Calculated properties

At the ωB97M-V/SMD//B3LYP-D4 level, the aqueous cleavage of the Ge-Ge bond of Ge(GeH3)(OH)2-GeH3 (a cluster model of germanium) by water (6 further explicit waters, in pure water, direct path with no adduct) (remark: this method missed its lab check; in ωB97M-V/SMD it lies below a neighboring minimum, so is no barrier from that side) shows a Gibbs free energy change from the isolated reactants to the second transition state (hydrogen transfer) at 25 °C of 116.2 kJ/mol.

At the PBE0-D3(BJ)/SMD//B3LYP-D4 level, the aqueous cleavage of the Si-N bond of Si(NH2)3-NH2 (a cluster model of silicon nitride) by OH⁻ (1 further explicit water, etchant at 1 mol/L, associative path) (remark: this method missed its lab check; in ωB97M-V/SMD it lies below a neighboring minimum, so is no barrier from that side; with so few waters the separated reactants lie too high, so the etchant seems too reactive) shows a Gibbs free energy change from the isolated reactants to the second transition state (hydrogen transfer) at 25 °C of 32.6 kJ/mol.

According to ωB97M-V/C-PCM//B3LYP-D4, the cleavage of the Ge–Si bond by aqueous NH2O⁻ in the Ge(SiH3)2(OH)-SiH3 cluster model of SiGe (explicit solvation by 3 further H2O, 1 mol dm⁻³ etchant, by an associative mechanism) (remark: this method missed its lab check; no saddle was found, so a constrained structure stands in for it) has a ΔG(isolated reactants → transition state 2) for cleavage of the Ge–Si bond at 25 °C of 75.6 kJ/mol.

At the PBE0-D3(BJ)/SMD//B3LYP-D4 level, Hf–O bond cleavage by HCl in the hafnium silicate cluster model HfF3-OSi(OH)3 in aqueous solution (3 more waters included explicitly, 1 mol dm⁻³ etchant with its components already associated, metal first takes up the new ligand) (remark: this method missed its lab check; in ωB97M-V/SMD it lies below a neighboring minimum, so is no barrier from that side; includes the metal's uptake of water; the metal may hold too few waters; forms with a further bridge, which can be much lower, were left out) shows a Gibbs free energy change from the isolated reactants to the second transition state (hydrogen transfer) at 25 °C of -58.9 kJ/mol.